PBEsol+DMFT gives the O_F defect (3-fold site) in CrNa2F4 (space group P21/c) (1 in 16) a maximum long-time d-shell magnetic moment in the paramagnetic phase of 3.923 Bohr magnetons and a largest instantaneous d-shell magnetic moment of 3.959 Bohr magnetons.
r2SCAN predicts that the neutral Va_Ru defect (next to 6 Hf and 2 Zr) in Ru4ZrHf3 (space group Pmmm) (32-atom cell) has a mean outward NN displacement Δr around the defect of -0.050 Å and a displacement d_max of the most displaced host atom of 0.061 Å.
MVS gives a (0001) surface slab of Ni2Co (about 12 Å thick ({111} on the underlying cubic axes), with Pt for the outermost Ni) a mean density of states in a window of roughly ±0.2 eV centred on EF of 1.051 states/eV per atom, a spin polarisation near the Fermi level of -73.44 % and a maximum local spin moment of 1.945 Bohr magnetons.
LDA gives Co2Pt2SiGe (space group P4mm) a heat of formation of -0.47 eV per atom.